Calculated properties

## Th5N6H2 (#166)
r2SCAN+rVV10 results
magnetic moment per atom: 0.0 μ_B/atom

## Pb2HfO6 (P42/mnm)
HSE06+D3 results
formation energy per atom: -1.7 eV atom⁻¹

## SrCdOS (#186)
DFT (r2SCAN) results
magnetic moment per atom: 0.0 μ_B/atom

## Ra3Y2O5Se (P4/mmm)
DFT (r2SCAN) results
volume per atom: 21 Å3/atom

## BaSnI (#166)
DFT (r2SCAN) results
magnetic moment per atom: 0.0 μ_B/atom

## YNb2N4 (#12)
DFT (r2SCAN) results
average surface energy γ_avg of the Wulff particle: 1.05 J/m^2
Wulff area ratio A_{hkl}/A_total for the dominant form: 57 %
equilibrium crystal shape (ECS) flatness: 1.09
elongation ratio of the Wulff shape: 1.01
sphericity Ψ of the equilibrium particle shape: 0.84
E_f of a 5 nm nanoparticle: -1.233 eV atom⁻¹

## Ti5NiSb2 (I4/mcm)
DFT (r2SCAN) results
formation energy per atom: -0.5 eV atom⁻¹

## HF/TFA (250 °C, 15000 Pa)
PBE-D3 results
remark: the pressure is the additive's, beside 1,000 Pa of HF
transition state energy ETS with the helper molecule on nitride: -0.64 eV
helper-mediated fraction of the overall rate on nitride: 0.95
oxide TS energy (with additive): 0.03 eV
base-10 logarithm of the selectivity for nitride: 4.26

## FeCoP2 (#31)
DFT (r2SCAN) results
mass per unit volume: 6.58 g/cm3
decomposition energy (negative if stable): 1 meV/atom
cohesive energy of the solid: 4.52 eV atom⁻¹
density of states at the Fermi level: 0.24 per eV per atom

## Cu on Ga in CHA-type silica with 1 Ge
r2SCAN-D4 results
CO binding energy: 150 kJ/mol
CO2 binding energy: 40.0 kJ/mol
volumetric mass density: 1.85 g/cm3
limiting pore diameter: 3.1 Å

## Re2Ir2B5 (#194)
DFT (r2SCAN) results
volume per atom: 10 Å3/atom

## ZrVP (#62)
DFT (r2SCAN) results
calculated electronic band gap: 0.0 eV

## L12 Cu3Au (Pm-3m)
DFT-PBE results
mass per unit volume: 11.92 g/cm3
decomposition energy (negative if stable): -15 meV/atom
cohesive energy of the solid: 3.45 eV atom⁻¹
density of states at the Fermi level: 0.28 per eV per atom

## Rh6B6H (P-62m), no spin
DFT (r2SCAN) results
volume per atom: 9 Å3/atom

## Ca3Pd (#62)
DFT (r2SCAN) results
mass per unit volume: 2.99 g/cm3
decomposition energy (negative if stable): 0 meV/atom
cohesive energy of the solid: 3.01 eV atom⁻¹
density of states at the Fermi level: 0.59 per eV per atom

## double perovskite LiLa2NbO6
DFT (r2SCAN) results
mass per unit volume: 6.10 g/cm3
decomposition energy (negative if stable): 5 meV/atom
cohesive energy of the solid: 6.61 eV atom⁻¹